crystal & method & remark & thermochemical threshold Eth(0 K) [eV] \\
\hline
the gas-phase dissociative electron attachment e⁻ + Zr(NMe2)(OH) → Zr(NMe2) + OH⁻ & B2GP-PLYP-D3(BJ)//ωB97X-D3(BJ) & not checked against measurements; a ground state's spin is unsure & 3.71 \\